| compound | space group | theory | remark | result |
|---|---|---|---|---|
| MgNi2Ga | P4/mmm | SOGGA | without LO-TO splitting | highest Γ-point phonon frequency 358 cm⁻¹ |
| tetragonal AlGa₂LaMg | No. 119 | BEEF-vdW | - | cell volume per atom 21.9 Å^3/atom |